Task: estimate the HSE06 on r2SCAN geometries result for a Ga atom (bonded to 4 O at 1.80 to 1.85 Å) in amorphous mixed oxide of indium, gallium and zinc in the atomic proportions 2:2:1 (non-defective cell, melt-quench realization 2) (remark: such values missed their lab check; a learned potential made the glass).
Answer: NQCC C_Q for Ga-71 -15.9 MHz

Task: estimate the r2SCAN+rVV10 result for a polar o-phase (Pca21) HfO<sub>2</sub> (001) film with 2 layers of metal ions and vacuum on both sides (polar axis ∥ c, 1 × (F⁻ added at the P+ face, O → F at the P− face)/26 Å², faces defined by as-cut P) (remark: not checked against measurements; the film left that phase as it relaxed, and what it became depends on the search; the k-mesh can miss a band edge).
Answer: IE (positive polar face) 8.93 eV, IE of the P⁻ face 7.94 eV, electron affinity of the positive polar surface 4.44 eV, EA of the negatively polarized surface 3.45 eV and calculated band gap (counting any surface states) 4.5 eV

Q: What does DD-PBE0 on HSE06 geometries give for a substitutional As impurity at the Si site paired with a substitutional B impurity at the Si site (AsSi–BSi) in quartz (SiO<sub>2</sub>) in #154 (charge -1, spin 1/2, about C1 symmetry, nucleus: Si with 4 O at 1.60 to 1.63 Å, 3.19 Å from the atom with the most spin) (remark: this charge is never the stable one)?
A: The spin density integrated over the atom's Voronoi cell is 0.006 electrons.

Task: estimate the LAK on r2SCAN geometries result for an O atom (bonded to 1 In, 1 Ga and 2 Zn; 3.03 Å from the defect) at an O vacancy holding one H (charge -1; as H on metal; the missing O was bonded to 2 In and 2 Ga; nearest metals Ga at 2.1 Å, In at 2.4 Å, Ga at 2.4 Å, In at 2.8 Å and In at 3.2 Å) in non-crystalline InGaZnO<sub>4</sub> formed by cooling at 270 kelvin per picosecond (remark: such values missed their lab check; a learned potential made the glass; it may ionize in a larger cell; metals trap two of the electrons, and in HSE06 such forms are almost never as stable as charge +1; includes a lasting rearrangement of the glass).
Answer: ¹⁷O quadrupole coupling constant (C_Q) 1.57 MHz